Simulation summary

(100)-oriented Ba$_{2}$Ag$_{2}$CoO$_{2}$Se$_{2}$ surface (space group I4/mmm), 4.0 Å film by hybrid DFT (HSE06) (remark: doubtful) => electron affinity 2.29 eV
(001)-oriented NpB$_{12}$ surface (space group Fm$\bar{3}$m), 3.7 Å film by DFT-PBEsol => N(E) within ~0.2 eV of E$_{F}$ 0.717 states/eV per atom, spin polarization near the Fermi level 41.46 %